Simulation summary

* InGaY2N4 (P-42m), neutral In vacancy, 32-atom cell: DFT-LDA total spin magnetic moment of the cell 3 μ_B, largest local spin magnetic moment μ_spin 0.597 μ_B
* CuScSTe (Pmm2, No. 25), Ti(Sc) center, site fraction 1/8: GGA-PBEsol (remark: doubtful: the moment doesn't fit the electron count, so bands are partly filled on this k-mesh) total spin magnetic moment of the cell 0.787 μ_B, largest local spin magnetic moment μ_spin 0.457 μ_B
* silicon dioxide (I41/amd, No. 141), N(O) center, doped with 25% nitrogen: GGA-PBEsol total spin magnetic moment of the cell 1 μ_B, largest local spin magnetic moment μ_spin 0.394 μ_B
* ordered YTa0.5Nb0.5O4 (C2, No. 5), Zr(Y) center (site 2 of 2), site fraction 1/4: r²SCAN total spin magnetic moment of the cell 0.999 μ_B, largest local spin magnetic moment μ_spin 0.719 μ_B
* ZnMnSe2 (R3m, No. 160), Cr(Mn) center (site 2 of 2), doped with 25% chromium: GGA-PBE total spin magnetic moment of the cell 19 μ_B, largest local spin magnetic moment μ_spin 4.240 μ_B
* BaTiO3 (Pm), neutral O vacancy (next to 2 Ti), 30-atom cell: GGA-PBEsol (remark: doubtful: the moment doesn't fit the electron count, so bands are partly filled on this k-mesh) total spin magnetic moment of the cell 1.316 μ_B, largest local spin magnetic moment μ_spin 0.185 μ_B
* Ga3AlS6 (R3), Pb substituting for Ga (site 2 of 3), 1 in 9: GGA-PBE (remark: doubtful) total spin magnetic moment of the cell 0.140 μ_B, largest local spin magnetic moment μ_spin 0.022 μ_B
* CaMg5Te6 (Cm), Ga substituting for Mg (site 5 of 5), 10% Ga: HSEsol (remark: doubtful) total spin magnetic moment of the cell 0.000 μ_B, largest local spin magnetic moment μ_spin 0.000 μ_B
* NaBiTi2O6 (R3), neutral Na-on-Ti antisite (6-fold site), 30-atom cell: r²SCAN total spin magnetic moment of the cell 0.999 μ_B, largest local spin magnetic moment μ_spin 0.309 μ_B
* ordered Cd0.4Zn0.6S0.6Te0.4 (R3m, No. 160), Sb(Te) center (site 2 of 2), site fraction 1/8: GGA-PBEsol (remark: doubtful: the moment doesn't fit the electron count, so bands are partly filled on this k-mesh) total spin magnetic moment of the cell 0.556 μ_B, largest local spin magnetic moment μ_spin 0.090 μ_B
* AlBN2 (P3m1, No. 156), neutral V(N) center (next to 1 B), cell size N_atoms = 36: PBE+D3(BJ) total spin magnetic moment of the cell 1 μ_B, largest local spin magnetic moment μ_spin 0.342 μ_B
* ordered W0.5Mo0.5Se2 (P-6m2, No. 187), As(Se) center (next to 3 Mo), site fraction 1/16: optB86b-vdW (remark: doubtful) total spin magnetic moment of the cell 0.145 μ_B, largest local spin magnetic moment μ_spin 0.021 μ_B
* Nb2YLaO8 (C2, No. 5), Mo(Nb) center (site 1 of 2), site fraction 1/4: GGA-PBE total spin magnetic moment of the cell 1 μ_B, largest local spin magnetic moment μ_spin 0.419 μ_B
* HfSSe, I substituting for S in a sheet, 14.3% I: GGA-PBEsol (remark: doubtful) total spin magnetic moment of the cell 0.315 μ_B, largest local spin magnetic moment μ_spin 0.023 μ_B
* GeSi2O6 (C2), neutral Ge vacancy, 36-atom cell: GGA-PBEsol total spin magnetic moment of the cell 4 μ_B
* Hf3ZrO8 (P-4m2), neutral Zr vacancy, 48-atom cell: GGA-PBEsol total spin magnetic moment of the cell 4 μ_B, largest local spin magnetic moment μ_spin 0.577 μ_B
* gallium(III) antimonide, Cd(Ga) center, doped with 25% cadmium: GGA-PBE (remark: doubtful) total spin magnetic moment of the cell 0.345 μ_B, largest local spin magnetic moment μ_spin 0.031 μ_B
* magnesium indium selenide (R-3m, No. 166), Ag(Mg) center, site fraction 1/4: rev-vdW-DF2 (remark: doubtful: the moment doesn't fit the electron count, so bands are partly filled on this k-mesh) total spin magnetic moment of the cell 0.705 μ_B, largest local spin magnetic moment μ_spin 0.114 μ_B
* Mg2CdZnS4 (R3m), Sb substituting for S (next to 1 Mg and 3 Zn), 1 in 16: GGA-PBEsol (remark: doubtful: the moment doesn't fit the electron count, so bands are partly filled on this k-mesh) total spin magnetic moment of the cell 0.562 μ_B, largest local spin magnetic moment μ_spin 0.133 μ_B
* Bi5SbTe6 (P3m1, No. 156), neutral V(Bi) center (site 2 of 5), cell size N_atoms = 36: revPBE+D3(BJ) (remark: doubtful: the moment doesn't fit the electron count, so bands are partly filled on this k-mesh) total spin magnetic moment of the cell 0.768 μ_B, largest local spin magnetic moment μ_spin 0.078 μ_B
* aluminum trichloride, Ge(Al) center in a sheet, doped with 25% germanium: LAK total spin magnetic moment of the cell 1 μ_B, largest local spin magnetic moment μ_spin 0.322 μ_B
* ordered MoS1.5Se0.5 (P3m1, No. 156), neutral V(Mo) center (next to 6 S), cell size N_atoms = 24: GGA-PBE (remark: doubtful: the moment doesn't fit the electron count, so bands are partly filled on this k-mesh) total spin magnetic moment of the cell 1.812 μ_B, largest local spin magnetic moment μ_spin 0.241 μ_B
* wurtzite lithium fluoride, S(F) center, site fraction 1/18: GGA-PBEsol total spin magnetic moment of the cell 1 μ_B, largest local spin magnetic moment μ_spin 0.506 μ_B
* CrGaO3 (R3c), Ge substituting for Ga, 25% Ge: GGA-PBEsol (remark: doubtful: the moment doesn't fit the electron count, so bands are partly filled on this k-mesh) total spin magnetic moment of the cell 12.76 μ_B, largest local spin magnetic moment μ_spin 2.571 μ_B